Calculated properties

IrFeO5 (space group P-1, #2) by r²SCAN+U => magnetisation 0.53 T, spin polarisation at Fermi level -10 %
Eu6IO12 (space group R-3, #148) by r²SCAN => magnetisation 1.54 T, spin polarisation at Fermi level 100 %
NiNbSrAs2 (space group I-4m2, #119) by r²SCAN => magnetisation 0.055 T, spin polarisation at Fermi level 14 %
Mn3V3Si2 (space group R32, #155) by r²SCAN => magnetisation 0.31 T, spin polarisation at Fermi level 26 %
AgPd14Rh (space group Amm2, #38) by r²SCAN => magnetisation 0.33 T, spin polarisation at Fermi level -69 %
Cs2Cu2P6O18·8H2O (space group P-1, #2) by r²SCAN => magnetisation 0.039 T
V2Mg3Si4O14 (space group C2/c, #15) by r²SCAN+U => magnetisation 0.18 T
C8H16Mn3N6O16 (space group P-1) by r²SCAN+U+rVV10 => magnetisation 0.12 T
GaNi2Fe2 (space group R-3m, #166) by r²SCAN => magnetisation 1.33 T, spin polarisation at Fermi level -63 %
Pa2CaF11 (space group Ibam, #72) by r²SCAN => magnetisation 0.048 T, spin polarisation at Fermi level 100 %
SnMn2NiO6 (space group P1, #1) by r²SCAN+U => magnetisation 0.65 T
PuNaRb2Br6 (space group P21/c, #14) by r²SCAN+U => magnetisation 0.16 T